DFT results

* In$_{6}$N$_{5}$P (space group #157), (10$\bar{1}$0) slab, 16.4 Å film: DFT (LDA) conduction band minimum below the vacuum level 5.1 eV